Simulation summary

MACE-MPA-0 (machine-learned potential) gives Ag$_{4}$LuLa$_{3}$O$_{4}$ [No. 107] a maximum phonon frequency at Γ (simulation cell) of 517.8 cm^-1.
As measured, GaN (P63mc) has a thermal conductivity of 2 W/(cm K) (single crystal, 1e+18 carriers per cm³, in the basal plane, 298 K, n-type, laser flash). As measured, unstrained GaN (hexagonal, P63mc) has an electronic permittivity of 5.35 (298 K). As measured, unstrained GaN (wurtzite, P63mc) has a thermal conductivity of 2.3 W/(cm K) (298 K) and a thermal conductivity of 225 W/(m K) (along c, low defect density, natural isotopes). PBEsol gives wurtzite GaN (+1% equibiaxial strain in (11$\bar{2}$0)) a softest optical mode frequency at q = 0 (negative if unstable) of 136.0 cm^-1, an ε$_{∞}$ (isotropic average) of 5.997, an average lattice thermal conductivity at 300 K of 198.9 W/mK, a lattice thermal conductivity perpendicular to the c axis at 300 K of 200.7 W/mK, a lattice thermal conductivity in the c direction at 300 K of 195.4 W/mK and an orientation-averaged phonon thermal conductivity at 300 K for isotopically pure material of 270.4 W/mK.
HSE06 predicts that Ga$_{2}$ZnMgSr [No. 119] (+1.5% (110) biaxial strain, out-of-plane dimension fixed) has a density of electronic states g(E) within roughly 0.2 eV on either side of the Fermi level of 0.406 states/eV per atom, a strain energy of 3.610 meV per atom and a mean in-plane stress (negative in compression) of 1.585 GPa.
When unstrained PdTe2 (Cd(OH)2 (C6) type, P-3m1) is measured, the density is 8.3 g/cm³ (single crystal, X-ray density). When unstrained PdTe2 (CdI2 type (C6), P-3m1) is measured, a = 4.03, c = 5.12 Å. r2SCAN gives PdTe2 [P-3m1] (+1% uniaxial strain along [11-20]) a cell parameter a of 4.069 angstrom, a unit-cell parameter c of 5.236 angstrom, a D$_{calc}$ of 7.947 g/cm3, an average nearest-neighbour interatomic distance of 2.720 angstrom, a minimum distance from Te to its nearest neighbors of 2.720 angstrom and a largest Te–ligand distance in the first coordination shell of 2.724 angstrom.